Simulation summary

NiHo2B10 [Pbam, #55] was studied in DFT-PBE (remark: 4f levels left out), where its theoretical Eg sampled on the k-grid (possibly larger than the full-zone gap, set to 0 when less than 0.1 eV) equals 0.00 eV.
V4Ni2B [Fd-3m] was studied in DFT-PBE, where its theoretical Eg sampled on the k-grid (possibly larger than the full-zone gap, set to 0 when less than 0.1 eV) equals 0.00 eV.
InCo6TlO8 [I4/m, #87] was studied in PBE+U, where its theoretical Eg sampled on the k-grid (possibly larger than the full-zone gap, set to 0 when less than 0.1 eV) equals 0.40 eV.
Within PBE+U, MnRe2Ba3O9 [P63/mmc, #194] is found to have a theoretical Eg sampled on the k-grid (possibly larger than the full-zone gap, set to 0 when less than 0.1 eV) of 0.00 eV.
Within DFT-r2SCAN, Li4Ti5Fe3O16 [Cm] is found to have a theoretical Eg sampled on the k-grid (possibly larger than the full-zone gap, set to 0 when less than 0.1 eV) of 0.00 eV.
SrVOF4 [Fdd2] was studied in DFT-r2SCAN, where its theoretical Eg sampled on the k-grid (possibly larger than the full-zone gap, set to 0 when less than 0.1 eV) equals 1.68 eV.
Within DFT-r2SCAN, MnLu2O4 [P4/ncc, #130] is found to have a theoretical Eg sampled on the k-grid (possibly larger than the full-zone gap, set to 0 when less than 0.1 eV) of 0.46 eV.
Within PBE+U, VSr3NaO6 [R-3c, #167] is found to have a theoretical Eg sampled on the k-grid (possibly larger than the full-zone gap, set to 0 when less than 0.1 eV) of 2.05 eV.
Ni2Mg3O6 [R-3c, #167] was studied in PBE+U, where its theoretical Eg sampled on the k-grid (possibly larger than the full-zone gap, set to 0 when less than 0.1 eV) equals 1.51 eV.
Ti2FeAgF11 [C2/m, #12] was studied in PBE+U, where its theoretical Eg sampled on the k-grid (possibly larger than the full-zone gap, set to 0 when less than 0.1 eV) equals 1.49 eV.
Mn3Pr2BaO9 [C2/m, #12] was studied in PBE+U (remark: 4f levels left out), where its theoretical Eg sampled on the k-grid (possibly larger than the full-zone gap, set to 0 when less than 0.1 eV) equals 0.00 eV.
NbMnBa3O7 [Aea2, #41] was studied in DFT-r2SCAN, where its theoretical Eg sampled on the k-grid (possibly larger than the full-zone gap, set to 0 when less than 0.1 eV) equals 0.00 eV.